Simulation summary

When a C atom (in C9H17N2Zr; bonded to H, 2 C and Zr; one of 5 alike) of the adsorbed product of the step Ge-H* + ZrCp(NMe2)3 → Ge-Zr(C5H5)(NMe2)2* + HNMe2 on Ge(100)-(2×1):H with H–Ge–Ge–H dimers (0.78 nm⁻² coverage) is calculated with r²SCAN ΔSCF on r²SCAN+rVV10 geometries (remark: its lab check passed, but had no case like this; the product may have lower forms), the EB(C 1s) (adsorbate-free surface E_vac = 0, calibrated to one experimental line) is 289.65 eV.

When a C atom (in C5H5Mn; bonded to H, 2 C and Mn; one of 5 alike) of the adsorbed product of the step O-H* + MnCp2 → O-Mn(C5H5)* + CpH on (101) surface of α-cristobalite SiO2 with a single-silanol density of 4.9 nm⁻² (0.61 nm⁻² coverage) is calculated with HSE06 ΔSCF on r²SCAN+rVV10 geometries (remark: its lab check passed, but had no case like this; the product may have lower forms), the EB(C 1s) (adsorbate-free surface E_vac = 0, calibrated to one experimental line) is 289.76 eV.